Task: estimate the r²SCAN+SOC result for Zr incorporated on the Ti sublattice in tetragonal GaTi2 [I4/mmm, no. 139] (1 in 18).
Answer: DOS within ~0.4 eV of EF 0.662 states/eV per atom

Q: What does SCAN+rVV10 give for orthorhombic Au5Ba2As3 [C222, no. 21]?
A: The DOS within ~0.4 eV of EF is 0.301 states/eV per atom.

Q: What does v2-sregTM give for triclinic Cu4PtCo2 [P1, no. 1]?
A: The DOS within ~0.4 eV of EF is 0.639 states/eV per atom, the spin polarisation near the Fermi level is -51.77 % and the maximum atom-resolved spin moment is 1.755 μB.

Q: What does r2SCAN give for a neutral vacant Y site (next to 4 Pt and 8 Si) in orthorhombic PtY2Si3 [Fmmm, no. 69] (24-atom cell)?
A: The DOS within ~0.4 eV of EF is 0.304 states/eV per atom.